Crystal & Case & Method & Result \\
\hline
reactant complex of the gas-phase ligand exchange Ir(EtCp)(cod) + Al(CH3)3 → Ir(CH3)(cod) + Al(EtCp)(CH3)2 & singlet; cod: 1,5-cyclooctadiene & ωB97X-D3(BJ) & Ir–C distance (bond broken in the reaction) 2.20 Å; Ir-C MBO (bond broken on reaction) 2.00; Al–C distance (bond broken in the reaction) 1.97 Å; Al-C MBO (bond broken on reaction) 1.05; separation of the iridium and carbon atoms between which the reaction forms a bond 4.61 Å; Mayer bond index of the Ir-C bond that the reaction creates 0.00 \\
product complex for the gas-phase protonolysis reaction Ir(CH$_{2}$CHCH$_{2}$)(CO)$_{3}$ + HCl → IrCl(CO)$_{3}$ + CH$_{3}$CHCH$_{2}$ & multiplicity: singlet & ωB97X-D3(BJ) & Ir–C distance (bond broken in the reaction) 2.15 Å; Ir-C MBO (bond broken on reaction) 1.25; H–Cl distance (bond broken in the reaction) 3.67 Å; H-Cl MBO (bond broken on reaction) 0.00; separation of the iridium and chlorine atoms between which the reaction forms a bond 2.39 Å; Mayer bond index of the Ir-Cl bond that the reaction creates 0.70 \\
the transition state of the gas-phase silylation Ir(CH2CHCHCH2)Cp + SiH4 → Ir(CH2CHCHCH2)(SiH3) + CpH & singlet path, step 1 of 2 & ωB97X-D3(BJ) & Ir–C distance (bond broken in the reaction) 2.16 Å; Ir-C MBO (bond broken on reaction) 1.51; H–Si distance (bond broken in the reaction) 1.51 Å; H-Si MBO (bond broken on reaction) 0.80; separation of the iridium and silicon atoms between which the reaction forms a bond 2.99 Å; Mayer bond index of the Ir-Si bond that the reaction creates 0.20 \\
gaseous Ir(CO)(PH3)⁺ & singlet, cation of: carbonyl(phosphine)iridium & ωB97X-D3(BJ) & Ir–C distance 1.804 Å; Ir–P distance 2.185 Å; C–Ir–P valence angle 88 ° \\
gaseous Ir(CO) & name: carbonyliridium & ωB97X-D3(BJ) & Ir–C distance 1.776 Å \\
homogeneous gas reaction in which Ir(CH$_{2}$CHCH$_{2}$)(CO)$_{3}$ and Al(CH$_{3}$)$_{3}$ swap ligands to yield Ir(CH$_{3}$)(CO)$_{3}$ and Al(CH$_{2}$CHCH$_{2}$)(CH$_{3}$)$_{2}$ & - & ωB97X-D3(BJ) & distance between the Ir and C atoms of the reacting bond in the first reactant 2.13 Å; Ir–C Mayer bond order in the first reactant (reacting bond) 1.79; atomic charge of Ir in the first reactant from Hirshfeld population analysis 0.07 e; Al–C bond length (reacting bond, second reactant) 1.96 Å; Mayer bond index for the Al-C bond that reacts in the second reactant 1.05; Hirshfeld charge of the aluminum atom in the second reactant 0.59 e \\
the product complex of the gas-phase silylation Ir(EtCp)(chd) + SiH4 → Ir(SiH3)(chd) + EtCpH & singlet; EtCpH: 1-ethylcyclopentadiene, chd: 1,3-cyclohexadiene & ωB97X-D3(BJ) & Ir–C distance (bond broken in the reaction) 2.15 Å; Ir-C MBO (bond broken on reaction) 2.12; H–Si distance (bond broken in the reaction) 2.58 Å; H-Si MBO (bond broken on reaction) 0.00; separation of the iridium and silicon atoms between which the reaction forms a bond 2.38 Å; Mayer bond index of the Ir-Si bond that the reaction creates 0.85 \\
gaseous IrMeF⁺ & singlet, rearranged, cation of: fluoro(methyl)iridium & ωB97X-D3(BJ) & Ir–C distance 1.709 Å; Ir–F distance 1.807 Å \\
product complex of the gas-phase protolysis Ir(MeCp)(chd) + CH3OH → Ir(CH3O)(chd) + MeCpH & singlet; MeCpH: 1-methylcyclopentadiene, chd: 1,3-cyclohexadiene & ωB97X-D3(BJ) & Ir–C distance (bond broken in the reaction) 2.20 Å; Ir-C MBO (bond broken on reaction) 1.12; H–O distance (bond broken in the reaction) 4.60 Å; H-O MBO (bond broken on reaction) 0.00; separation of the iridium and oxygen atoms between which the reaction forms a bond 1.94 Å; Mayer bond index of the Ir-O bond that the reaction creates 0.79 \\
the product complex of the gas-phase silylation Ir(CH2CHCH2)(CO)3 + Si2H6 → Ir(SiH3)(CO)3 + SiH3CH2CHCH2 & singlet & ωB97X-D3(BJ) & Ir–C distance (bond broken in the reaction) 2.17 Å; Ir-C MBO (bond broken on reaction) 1.23; breaking Si–Si bond length 4.96 Å; Mayer bond order of the breaking Si–Si bond 0.00; separation of the iridium and silicon atoms between which the reaction forms a bond 2.42 Å; Mayer bond index of the Ir-Si bond that the reaction creates 0.79 \\
reactant complex of the gas-phase protolysis Ir(EtCp)(cod) + HCOOH → Ir(HCOO)(cod) + EtCpH & singlet; EtCpH: 1-ethylcyclopentadiene, cod: 1,5-cyclooctadiene & ωB97X-D3(BJ) & Ir–C distance (bond broken in the reaction) 2.19 Å; Ir-C MBO (bond broken on reaction) 1.99; H–O distance (bond broken in the reaction) 0.99 Å; H-O MBO (bond broken on reaction) 0.85; separation of the iridium and oxygen atoms between which the reaction forms a bond 3.51 Å; Mayer bond index of the Ir-O bond that the reaction creates 0.00 \\
transition state of the gas-phase protolysis IrCp(CO)2 + HCl → IrCl(CO)2 + CpH & singlet PES & ωB97X-D3(BJ) & length of the Ir-C bond being cleaved 2.24 Å; Mayer bond index of the breaking Ir···C bond 1.78; length of the H-Cl bond being cleaved 1.71 Å; Mayer bond index of the breaking H···Cl bond 0.41; d(Ir–Cl) of the forming bond 3.16 Å; Mayer bond order of the incipient Ir···Cl bond 0.23 \\
product complex of the gas-phase silylation IrCp(CO)2 + SiH4 → Ir(SiH3)(CO)2 + CpH & multiplicity: singlet & ωB97X-D3(BJ) & Ir–C distance (bond broken in the reaction) 2.15 Å; Ir-C MBO (bond broken on reaction) 1.99; H–Si distance (bond broken in the reaction) 4.87 Å; H-Si MBO (bond broken on reaction) 0.00; separation of the iridium and silicon atoms between which the reaction forms a bond 2.38 Å; Mayer bond index of the Ir-Si bond that the reaction creates 0.80 \\
gaseous Ir(CO)4⁺ & singlet, cation of: tetracarbonyliridium & ωB97X-D3(BJ) & r(Ir-C) (center to ligand) 1.972 Å; smallest C–Ir–C valence angle 90 °; largest angle subtended at Ir by two C atoms 180 ° \\
Ir(CH$_{2}$CHCH$_{2}$)(CO)$_{3}$ + N$_{2}$H$_{4}$ → Ir(NH$_{2}$NH)(CO)$_{3}$ + CH$_{3}$CHCH$_{2}$ (gas-phase protonolysis) & - & ωB97X-D3(BJ) & distance between the Ir and C atoms of the reacting bond in the first reactant 2.13 Å; Ir–C Mayer bond order in the first reactant (reacting bond) 1.79; atomic charge of Ir in the first reactant from Hirshfeld population analysis 0.07 e; H–N bond length (reacting bond, second reactant) 1.02 Å; Mayer bond index for the H-N bond that reacts in the second reactant 0.99 \\
the gas-phase silylation Ir(CH2CHCH2)(CO)3 + Si2H6 → Ir(SiH3)(CO)3 + SiH3CH2CHCH2 & - & ωB97X-D3(BJ) & distance between the Ir and C atoms of the reacting bond in the first reactant 2.13 Å; Ir–C Mayer bond order in the first reactant (reacting bond) 1.79; atomic charge of Ir in the first reactant from Hirshfeld population analysis 0.07 e; length of the reacting Si–Si bond in the second reactant 2.33 Å; MBO of the reacting Si–Si bond in reactant 2 0.95; Hirshfeld partial charge on Si at the reaction site of the second reactant 0.2 e \\
the gas-phase protolysis Ir(EtCp)(chd) + HCOOH → Ir(HCOO)(chd) + EtCpH & EtCpH: 1-ethylcyclopentadiene, chd: 1,3-cyclohexadiene & ωB97X-D3(BJ) & distance between the Ir and C atoms of the reacting bond in the first reactant 2.19 Å; Ir–C Mayer bond order in the first reactant (reacting bond) 2.12; atomic charge of Ir in the first reactant from Hirshfeld population analysis 0.15 e; H–O bond length (reacting bond, second reactant) 0.97 Å; Mayer bond index for the H-O bond that reacts in the second reactant 0.95 \\
intermediate of the gas-phase silylation Ir(CH2CHCHCH2)Cp + SiH4 → Ir(CH2CHCHCH2)(SiH3) + CpH & singlet, of the bonds the reaction breaks or makes it has only Ir-C (old) and Ir-Si (new) & ωB97X-D3(BJ) & Ir–C distance (bond broken in the reaction) 2.18 Å; Ir-C MBO (bond broken on reaction) 1.90; H–Si distance (bond broken in the reaction) 2.34 Å; H-Si MBO (bond broken on reaction) 0.15; separation of the iridium and silicon atoms between which the reaction forms a bond 2.33 Å; Mayer bond index of the Ir-Si bond that the reaction creates 0.92 \\
the reactant complex of the gas-phase ligand exchange IrCp(CO)2 + Al(CH3)3 → Ir(CH3)(CO)2 + Al(CH3)2Cp & singlet & ωB97X-D3(BJ) & Ir–C distance (bond broken in the reaction) 2.23 Å; Ir-C MBO (bond broken on reaction) 1.86; Al–C distance (bond broken in the reaction) 1.98 Å; Al-C MBO (bond broken on reaction) 1.03; separation of the iridium and carbon atoms between which the reaction forms a bond 3.66 Å; Mayer bond index of the Ir-C bond that the reaction creates 0.00 \\
product complex of the gas-phase protolysis Ir(MeCp)(cod) + HI → Ir(cod)I + MeCpH & singlet; MeCpH: 1-methylcyclopentadiene, cod: 1,5-cyclooctadiene & ωB97X-D3(BJ) & Ir–C distance (bond broken in the reaction) 2.16 Å; Ir-C MBO (bond broken on reaction) 2.21; H–I distance (bond broken in the reaction) 2.76 Å; H-I MBO (bond broken on reaction) 0.00; separation of the iridium and iodine atoms between which the reaction forms a bond 2.70 Å; Mayer bond index of the Ir-I bond that the reaction creates 0.76 \\
homogeneous gas reaction in which IrCl(CO)$_{3}$ and Al(CH$_{3}$)$_{3}$ swap ligands to yield Ir(CH$_{3}$)(CO)$_{3}$ and Al(CH$_{3}$)$_{2}$Cl & - & ωB97X-D3(BJ) & Ir-C bond length in the first product (bond formed by the reaction) 2.14 Å; Mayer bond order between the newly bonded Ir and C atoms in the first product 0.82; partial atomic charge (Hirshfeld) on Ir in product 1 -0.03 e; Al–Cl internuclear separation for the new bond in the second-listed product 2.11 Å; Mayer bond order between the newly bonded Al and Cl atoms in the second product 1.14; Hirshfeld charge at the Al center of the second product 0.58 e \\
transition state of the gas-phase silylation Ir(EtCp)(chd) + SiH4 → Ir(SiH3)(chd) + EtCpH & singlet path; EtCpH: 1-ethylcyclopentadiene, chd: 1,3-cyclohexadiene & ωB97X-D3(BJ) & length of the Ir-C bond being cleaved 2.10 Å; Mayer bond index of the breaking Ir···C bond 1.52; length of the H-Si bond being cleaved 2.46 Å; Mayer bond index of the breaking H···Si bond 0.11; d(Ir–Si) of the forming bond 2.38 Å; Mayer bond order of the incipient Ir···Si bond 0.85 \\
product complex for the gas-phase protonolysis reaction Ir(CH$_{2}$CHCH$_{2}$)(CO)$_{3}$ + HCOOH → Ir(HCOO)(CO)$_{3}$ + CH$_{3}$CHCH$_{2}$ & multiplicity: singlet & ωB97X-D3(BJ) & Ir–C distance (bond broken in the reaction) 2.14 Å; Ir-C MBO (bond broken on reaction) 1.29; H–O distance (bond broken in the reaction) 3.36 Å; H-O MBO (bond broken on reaction) 0.00; separation of the iridium and oxygen atoms between which the reaction forms a bond 2.07 Å; Mayer bond index of the Ir-O bond that the reaction creates 0.52 \\
gaseous Ir(hfac)(CO)2 & hfac: hexafluoroacetylacetonate & PBE0-D3(BJ) & bond length between the central Ir atom and the ligand C atom 1.835 Å; bond length between the central Ir atom and the ligand O atom 2.032 Å; IAO partial charge of the central Ir atom 0.53 e; Bader partial charge on the central iridium atom 0.84 e \\
the transition state of the gas-phase protolysis Ir(CH2CHCH2)(CO)3 + N2H4 → Ir(NH2NH)(CO)3 + CH3CHCH2 & singlet path & ωB97X-D3(BJ) & length of the Ir-C bond being cleaved 2.33 Å; Mayer bond index of the breaking Ir···C bond 0.61; length of the H-N bond being cleaved 1.35 Å; Mayer bond index of the breaking H···N bond 0.38; d(Ir–N) of the forming bond 2.07 Å; Mayer bond order of the incipient Ir···N bond 0.60 \\
the transition state of the gas-phase ligand exchange Ir(EtCp)(cod) + Al(CH3)3 → Ir(CH3)(cod) + Al(EtCp)(CH3)2 & singlet path, step 1 of 2; cod: 1,5-cyclooctadiene & ωB97X-D3(BJ) & Ir–C distance (bond broken in the reaction) 2.18 Å; Ir-C MBO (bond broken on reaction) 1.47; Al–C distance (bond broken in the reaction) 1.99 Å; Al-C MBO (bond broken on reaction) 0.90; separation of the iridium and carbon atoms between which the reaction forms a bond 2.74 Å; Mayer bond index of the Ir-C bond that the reaction creates 0.21 \\
homogeneous gas reaction in which IrH(CO)$_{4}$ and Al(CH$_{3}$)$_{3}$ swap ligands to yield Ir(CH$_{3}$)(CO)$_{4}$ and AlH(CH$_{3}$)$_{2}$ & - & ωB97X-D3(BJ) & Ir-C bond length in the first product (bond formed by the reaction) 2.17 Å; Mayer bond order between the newly bonded Ir and C atoms in the first product 0.79; partial atomic charge (Hirshfeld) on Ir in product 1 0.04 e; Al–H internuclear separation for the new bond in the second-listed product 1.59 Å; Mayer bond order between the newly bonded Al and H atoms in the second product 0.94; Hirshfeld charge at the Al center of the second product 0.55 e \\
transition state of the gas-phase protolysis Ir(MeCp)(chd) + HCl → Ir(chd)Cl + MeCpH & singlet path; MeCpH: 1-methylcyclopentadiene, chd: 1,3-cyclohexadiene & ωB97X-D3(BJ) & length of the Ir-C bond being cleaved 2.21 Å; Mayer bond index of the breaking Ir···C bond 1.81; length of the H-Cl bond being cleaved 2.05 Å; Mayer bond index of the breaking H···Cl bond 0.21; d(Ir–Cl) of the forming bond 3.43 Å; Mayer bond order of the incipient Ir···Cl bond 0.17 \\
product complex of the gas-phase ligand exchange Ir(C2H4)2Cp + Al(CH3)3 → Ir(C2H4)2(CH3) + Al(CH3)2Cp & multiplicity: singlet & ωB97X-D3(BJ) & Ir–C distance (bond broken in the reaction) 2.22 Å; Ir-C MBO (bond broken on reaction) 0.87; Al–C distance (bond broken in the reaction) 2.80 Å; Al-C MBO (bond broken on reaction) 0.13; separation of the iridium and carbon atoms between which the reaction forms a bond 2.08 Å; Mayer bond index of the Ir-C bond that the reaction creates 0.95 \\
reactant complex of the gas-phase protolysis Ir(MeCp)(cod) + HCOOH → Ir(HCOO)(cod) + MeCpH & singlet; MeCpH: 1-methylcyclopentadiene, cod: 1,5-cyclooctadiene & ωB97X-D3(BJ) & Ir–C distance (bond broken in the reaction) 2.20 Å; Ir-C MBO (bond broken on reaction) 1.95; H–O distance (bond broken in the reaction) 0.99 Å; H-O MBO (bond broken on reaction) 0.85; separation of the iridium and oxygen atoms between which the reaction forms a bond 3.49 Å; Mayer bond index of the Ir-O bond that the reaction creates 0.00 \\
product complex for the gas-phase protonolysis reaction Ir(CH$_{2}$CHCH$_{2}$)(CO)$_{3}$ + N$_{2}$H$_{4}$ → Ir(NH$_{2}$NH)(CO)$_{3}$ + CH$_{3}$CHCH$_{2}$ & multiplicity: singlet & ωB97X-D3(BJ) & Ir–C distance (bond broken in the reaction) 2.15 Å; Ir-C MBO (bond broken on reaction) 1.25; H–N distance (bond broken in the reaction) 2.37 Å; H-N MBO (bond broken on reaction) 0.00; separation of the iridium and nitrogen atoms between which the reaction forms a bond 2.08 Å; Mayer bond index of the Ir-N bond that the reaction creates 0.73 \\